compound & space group & measured & theory & calculated direct gap Eg^dir [eV] \\
\hline
bixbyite In2O3 & Ia-3 & band gap = 2.8 eV (cubic, direct) & HSE & 2.60 \\